DFT results

An O vacancy holding one H (charge 0; as H on metal; the missing O was bonded to 1 In, 2 Ga and 1 Zn; nearest metals Ga at 1.8 Å, Zn at 2.1 Å, In at 2.3 Å, Ga at 2.4 Å and In at 3.3 Å) in amorphous form of InGaZnO4 was studied in DFT-HSE06 (remark: not checked against measurements; a learned potential made the glass; a separate and much higher structure than the next lower charge's; it may ionize in a larger cell), where its energy above the average of the two neighbouring charge states (positive values indicate a form that is never stable) equals 1.66 eV.
Interstitial H (charge 0; as H on metal; nearest metals Zn at 1.7 Å, Zn at 2.0 Å, Ga at 2.6 Å, Ga at 3.3 Å and In at 3.3 Å) in amorphous In-Ga-Zn oxide (In:Ga:Zn = 1:1:2) was studied in DFT-HSE06 (remark: not checked against measurements; a learned potential made the glass; the structure isn't a minimum in HSE06), where its ΔE vs. mean of neighbouring charge states (positive if this form is never stable, hydride at -1 only) equals 2.50 eV.